Calculated properties

[r2SCAN+rVV10] amorphous SiO2 with 4.1 OH/nm², (cyclopentadienyl)indium adsorbed on a full inhibitor layer of (dimethylamino)trimethylsilane (bound by SiMe3(NMe2) + H* → SiC3H9* + C2H7N; 2.8 per nm²), in-plane cell area 1.45 nm² (remark: not checked against measurements; one patch of a glass that a learned potential made; the slab has a lower form): molecular adsorption energy (negative if bound) = -0.44 eV
[LAK on r2SCAN geometries] non-crystalline In–Ga–Zn oxide with [In]:[Ga]:[Zn] = 4:1:1, O atom (bonded to 3 In and 1 Ga; 2.41 Å from the defect) at an O vacancy (charge 0; the missing O was bonded to 2 In and 1 Ga; nearest metals In at 1.6 Å, In at 1.8 Å, Ga at 2.8 Å, In at 3.2 Å and In at 3.9 Å) (remark: such values missed their lab check; a learned potential made the glass; includes a lasting rearrangement of the glass): quadrupole coupling C_Q of ¹⁷O = 3.17 MHz
[r2SCAN+rVV10] isolated slab with 6 metal-atom layers built from bulk P21/c HfO2 in the (001) orientation, 1 NH3(ads) per side per cell, cell area 26 Å² (remark: not checked against measurements; sensitive to the arrangement of H): mean bond length of OH bound to 2 cations (at the face with the higher vacuum level) = 2.15 Å, mean Bader charge of OH bound to 2 cations (at the face with the higher vacuum level) = -0.71 e
[LAK on r2SCAN geometries] amorphous In-Zn oxide (In:Zn = 1:1), O atom (bonded to 3 In and 1 Zn; 3.66 Å from the defect) at interstitial H (charge -1; as a hydroxyl; nearest metals Zn at 2.0 Å, In at 2.4 Å, In at 2.7 Å, In at 2.7 Å and In at 3.0 Å) (remark: such values missed their lab check; a learned potential made the glass; metals trap two of the electrons, and in HSE06 such forms are almost never as stable as charge +1): quadrupole coupling C_Q of ¹⁷O = 2.18 MHz
[HSE06 ΔSCF on r2SCAN geometries] amorphous InGaZnO4 (cooled at 3 K/ps), In atom (neighbours O at 2.03, 2.11, 2.17 and 2.23 Å; H at 2.02 Å; nearest metal In at 3.14 Å; 2.02 Å from the defect) at an O vacancy holding one H (charge +1; as H on metal; the missing O was bonded to 3 In; nearest metals In at 2.1 Å, In at 2.1 Å, In at 2.2 Å, Zn at 2.9 Å and Ga at 3.4 Å) (remark: not checked against measurements; a learned potential made the glass; without the cell's charged background, about 0.2 eV higher per unit of positive charge): core-level In 3d binding-energy shift (relative to its element's mean in the defect-free film) = 0.74 eV
[harmonic transition-state theory on RPBE//rev-vdW-DF2] MoO2Cl2* dissociation to MoOCl2* and O* on the Mo/N termination of β-Mo2N(001) (remark: it probably has a faster way to split): log10 of the forward rate constant in s⁻¹ (200 °C) = -4.0, log10 of the forward rate constant in s⁻¹ (300 °C) = -0.9, log10 of the forward rate constant in s⁻¹ (400 °C) = 1.2, log10 of the backward rate constant in s⁻¹ (300 °C, per site at unit coverages) = 8.5, log10 of the reaction probability per collision from the gas (300 °C) = 0.0
[TASK on r2SCAN+rVV10 geometries] (111)-oriented polar orthorhombic Hf0.5Zr0.5O2 (space group Pca2_1) between short-circuited (0001)-oriented ruthenium electrodes, 6 cation planes thick, ordered alloy, hcp Ru strained to fit the film, abrupt single-domain model, polarization counted from cubic fluorite, with Al in place of all the outermost cations and 1/2 O removed for each outermost cation at its top interface (remark: not checked against measurements): difference between the polarities in the two interfaces' mean electron barrier (polarized up minus down) = -0.18 eV
[optB88-vdW//rev-vdW-DF2] adsorbed SiClF on Si/Ti-terminated Ti5Si3(0001) (remark: the same calculation in rev-vdW-DF2 missed its lab check; the program warned about an electronic state): formation energy (against HF(g), SiH4(g), HCl(g) and H2(g)) = -3.80 eV
[scalar-relativistic PBE0] an isolated pair of neutral Sc and Te atoms, lowest electronic state found, head-on collision, by centre-of-mass energy (remark: not checked against measurements): distance of closest approach (at 1000 eV) = 0.608 Å, distance of closest approach (at 3000 eV) = 0.4199 Å
[rev-vdW-DF2] atomic O on the Si-terminated tetragonal WSi2(112) surface, O coverage 1.2 atoms/nm², lowest-energy site: vibrational frequency of O in the fixed host (lowest of three modes) = 192 cm⁻¹, vibrational frequency of O in the fixed host (middle of three modes) = 518 cm⁻¹, vibrational frequency of O in the fixed host (highest of three modes) = 579 cm⁻¹
[optB88-vdW//rev-vdW-DF2] CH3C(C)CHCC on Ru(0001) (remark: the same calculation in rev-vdW-DF2 missed its lab check): formation energy (against CH4(g) and H2(g)) = 5.65 eV
[harmonic transition-state theory on rev-vdW-DF2] *NH2 → *NH + *H on theta-CuAl2(001) (Al-terminated) (remark: this method missed its lab check on barriers): log10 of the forward rate constant in s⁻¹ (200 °C) = 2.4, log10 of the forward rate constant in s⁻¹ (300 °C) = 4.3, log10 of the forward rate constant in s⁻¹ (400 °C) = 5.7, log10 of the backward rate constant in s⁻¹ (300 °C, per site at unit coverages) = 1.4
[HSE06 ΔSCF on r2SCAN+rVV10 geometries] a-Si3N4 with 4.3 NH2 sites and 4.3 NH sites per nm² of surface, F atom (in F5Mo; bonded to Mo; F-Mo 1.88 Å; one of 4 alike) of reacted MoF6 (split into F5Mo (on N) and F (on Si)), adsorbate coverage of 0.86 per nm² (remark: its lab check passed, but had no case like this; one small patch, and a learned potential made the glass; the surface is metastable, as it has a lower form; other products may be lower): core-level F 1s binding energy (from the vacuum level of the adsorbate-free surface, calibrated to one measured line) = 688.76 eV
[LAK on r2SCAN geometries] amorphous In-Ga-Zn oxide (In:Ga:Zn = 2:1:1), O atom (bonded to 2 In and 1 Ga at 1.83 to 2.16 Å) (the lower in coupling of 2 such), defect-free, quenched sample 5 (remark: such values missed their lab check; a learned potential made the glass): quadrupole coupling C_Q of ¹⁷O = 4.66 MHz
[ωB97M-V//r2SCAN+rVV10] YF3(010), reaction Y* + TMEDA(g) → Y(TMEDA)* (TMEDA = tetramethylethylenediamine) at a top Y atom (originally bonded to 8 F), 1.66 nm² slab cell (remark: not checked against measurements): reaction energy of the ligand's uptake = -1.42 eV
[r2SCAN+rVV10] otherwise unpassivated Si(001)-(2×1), reaction CH3* + H* → CH4(g) (recombinative desorption) at facing atoms of two dimer rows (Si-CH3 and Si-H), in-plane supercell area 2.36 nm² (remark: a bare dimer is flat rather than buckled in some state; a state with two lone dangling bonds may have a lower, spin-polarized form): zero-point correction to the reaction energy (to the separated products) = 0.00 eV
[r2SCAN] YOsB4 in No. 55, crystal structure from r2SCAN, cell edges c, a, b in order of increasing length: mean Fermi velocity = 5.25 ×10⁵ m/s
[harmonic transition-state theory on RPBE//rev-vdW-DF2] reaction Co(acac)* → Co* + acac* on Al/Co-terminated CoAl(110), acac: acetylacetonate (remark: may include the slab's own magnetism; the program warned about an electronic state; DFT didn't follow the whole path): log10 of the backward rate constant in s⁻¹ (300 °C, per site at unit coverages) = 9.5
[PBE0-D3(BJ)//ωB97X-D3(BJ)] gas-phase ion-pair formation e⁻ + Ge(OH)(OtBu) → Ge(OtBu)⁺ + OH⁻ + e⁻ (remark: not checked against measurements): thermochemical threshold energy at 0 K = 9.00 eV
[r2SCAN-D4//ωB97X-D3(BJ)] dissociative attachment process e + SiCl2(OH2) → Cl⁻ + SiCl(OH2) in the gas phase (remark: not checked against measurements): thermochemical threshold energy at 0 K = 0.85 eV
[r2SCAN with semicore states] amorphous In-Ga-O with In:Ga = 1:1, O atom (bonded to 1 In and 2 Ga at 1.82 to 2.11 Å), pristine, quenched model 1 (remark: such values missed their lab check; a learned potential made the glass): quadrupole coupling C_Q of ¹⁷O = 6.31 MHz
[transition-state theory on RPBE with r2SCAN+rVV10's prefactor] a single W adatom on Ir(100) (remark: the same calculation in r2SCAN+rVV10 missed its lab check on barriers; the prefactor is assumed, and may be tenfold off): rate per path of exchange with a surface atom (25 °C) = 0.011 s⁻¹, rate per path of exchange with a surface atom (100 °C) = 8.4 s⁻¹, rate per path of exchange with a surface atom (250 °C) = 16000 s⁻¹, rate per path of exchange with a surface atom (400 °C) = 1.1e+06 s⁻¹
[RPBE//rev-vdW-DF2] elementary step BH2N(C(CH3)(NCH3))(CH3)* → BH2* + Me-amd* on the (111) surface of rhodium, Me-amd: N,N'-dimethylacetamidinate: activation barrier from the adsorbed reactant = 0.77 eV, energy of the transition state relative to the gas-phase reactant = -0.18 eV
[PBEsol ΔSCF on r2SCAN+rVV10 geometries] clean Al(111), N atom (bonded to 2 C, and to Al of the surface) of intact adsorbed pyridine, adsorbate coverage of 0.91 per nm² (remark: not checked against measurements): core-level N 1s binding-energy shift (relative to N bonded to 2 C in gaseous pyridine, after adding the adsorbate-free surface's work function) = -1.13 eV
[RPBE + dilute-defect thermodynamics] NiSi (nickel monosilicide) in No. 62, 0.2 at.% Si-rich (remark: the same calculation in r2SCAN missed its lab check on diffusion in compounds): effective activation energy at 300 °C of diffusion by the Si vacancy, formation plus migration (along b) = 3.24 eV, effective activation energy at 300 °C of diffusion by the Ni antisite-vacancy pair, formation plus migration (along b) = 6.75 eV, effective activation energy at 300 °C of diffusion by the divacancy, formation plus migration (along b) = 2.95 eV, effective activation energy at 300 °C of diffusion by the Ni interstitial, formation plus migration (along b) = 4.13 eV, effective activation energy at 300 °C of diffusion by the Si interstitial, formation plus migration (along b) = 2.54 eV
[r2SCAN] GaAs (gallium monoarsenide) in No. 216, periodically ordered alloy containing 1 C_Ga per 8 Ga lattice sites, F-43m Ga7CAs8 cell, zero net charge, [111] tensile loading, transverse and shear stresses relaxed (remark: run without spin, though a magnetic state lies lower at the highest stress): distance between the C-As neighbours that the load stretches most (at 0% tensile strain) = 2.196 Å, distance between the C-As neighbours that the load stretches most (at 1% tensile strain) = 2.224 Å, distance between the C-As neighbours that the load stretches most (at 2.5% tensile strain) = 2.278 Å, distance between the C-As neighbours that the load stretches most (at 5% tensile strain) = 2.436 Å, distance between the C-As neighbours that the load stretches most (at 6.2% tensile strain) = 2.591 Å, distance between the C-As neighbours that the load stretches most (at 7.5% tensile strain) = 2.759 Å
[PBEsol + Boltzmann transport with a constant mean free path] Ca7Ni4Sn13 in P4/m, r2SCAN structure (remark: the same calculation in r2SCAN missed its lab check; so anisotropic that a polycrystal's value can lie far from the mean): ordinary weak-field Hall coefficient at 295 K (negative if electron-like) (field along a) = 2.13 ×10⁻¹⁰ m³/C, ordinary weak-field Hall coefficient at 295 K (negative if electron-like) (field along c) = 16.0 ×10⁻¹⁰ m³/C, ordinary weak-field Hall coefficient at 295 K (negative if electron-like) (averaged over directions) = 6.74 ×10⁻¹⁰ m³/C
[harmonic transition-state theory on RPBE//rev-vdW-DF2] the reaction Al(C2H5)3* + TiCpCl3* → Al(C2H5)3Cl* + TiCpCl2* on Al-terminated Al3Ti(110) (remark: no saddle was found on the path; a reactant or product has no intact minimum): log10 of the backward rate constant in s⁻¹ (300 °C, per site at unit coverages) = 4.1
[r2SCAN+rVV10] SnCl4 on an initially clean (110) surface of RuAl, intact molecule, surface coverage 1.00 nm^-2 (remark: partly dissociated, with a bond stretched by over 18%; at best metastable, as a reacted form is lower in r2SCAN+rVV10): shortest bond from adsorbate Sn to surface Ru = 2.54 Å, shortest bond from adsorbate Cl to surface Ru = 2.38 Å, largest change in Sn-Cl bond length on adsorption = 0.535 Å
[r2SCAN] CoSi2 (cobalt disilicide) in No. 225, cubic fluorite phase, [210] tensile loading, zero lateral and shear stresses (remark: past the first instability in r2SCAN): lowest phonon frequency (over a small supercell's wavevectors without the translations, negative if imaginary, at 12.5% tensile strain) = -1.29 THz, lowest phonon frequency (over a small supercell's wavevectors without the translations, negative if imaginary, at 20% tensile strain) = -2.24 THz, lowest phonon frequency (over a small supercell's wavevectors without the translations, negative if imaginary, at 30% tensile strain) = -3.41 THz
[CCSD(T)//ωB97X-D3(BJ)] the gas-phase dissociation SeO2F2 → SeOF2 + O (remark: not checked against measurements): bond dissociation energy at 0 K = 2.23 eV
[r2SCAN-D4/SMD//B3LYP-D4 with no outer waters] the aqueous equilibrium [Cu(H2O)6]²⁺ + C3H5NO2S²⁻ ⇌ [Cu(C3H5NO2S)(H2O)3] + 3 H2O, ligand, in any protonation state: L-cysteinate (remark: the same calculation in ωB97M-V/SMD missed its lab check; the method's mean absolute error on like measurements is 8.8 log units): log10 of the binding constant at 25 °C = 37.7